Calculated properties

L12 AuAg3 / PET-OMAD-S (machine-learned potential) / volume 16.6 Å³ per atom
monoclinic sodium azide / r2SCAN / volume 13.8 Å³ per atom
MgPbS2 (space group P4/mmm) / PBEsol / volume 22.2 Å³ per atom
ZnBeSeTe (space group R3m, No. 160), -3% biaxial strain in the (0001) plane / PBEsol / volume 21.2 Å³ per atom